Computed values

Crystal	Theory	Remark	Result
amorphous Ge40S33Te27	r²SCAN+rVV10	a learned potential made the glass	harmonic heat capacity (500 K) 0.327 J/(g K); harmonic heat capacity (600 K) 0.330 J/(g K)
glassy Se-Ge-Sb (16 at.% Ge and 13 at.% Sb, balance Se)	r²SCAN+rVV10	a learned potential made the glass	harmonic heat capacity (100 K) 0.211 J/(g K); harmonic heat capacity (150 K) 0.249 J/(g K); harmonic heat capacity (200 K) 0.268 J/(g K); harmonic heat capacity (250 K) 0.278 J/(g K); harmonic heat capacity (300 K) 0.284 J/(g K); harmonic heat capacity (400 K) 0.290 J/(g K)